| compound | symmetry | case | theory | result |
|---|---|---|---|---|
| ordered BaCuP<sub>0.5</sub>Sb<sub>0.5</sub> | P-6m2, No. 187 | +2% biaxial strain in the (0001) plane | PBEsol | energy relative to the unstrained structure 6.295 meV atom⁻¹; average of the two in-plane principal stresses (tension taken as positive) 1.935 GPa |
| CuAu-ordered AlGaN2 | P-4m2 | -2% biaxial strain in the (001) plane | PET-MAD-S 1.6+D3(BJ) (machine-learned potential) | energy relative to the unstrained structure 7.923 meV atom⁻¹; average of the two in-plane principal stresses (tension taken as positive) -6.122 GPa |
| LiMn2S4 | Fd-3m | -2.25% uniaxial strain along [110], other dimensions held | SevenNet-0 (machine-learned potential) | energy relative to the unstrained structure 2.632 meV atom⁻¹; axial stress under uniaxial loading (tensile positive) -2.306 GPa |
| MgScGaO<sub>4</sub> | R3m, No. 160 | +3% uniaxial strain along [0001] | PET-OMat-S (machine-learned potential) | energy relative to the unstrained structure 5.265 meV atom⁻¹; axial stress under uniaxial loading (tensile positive) 4.788 GPa |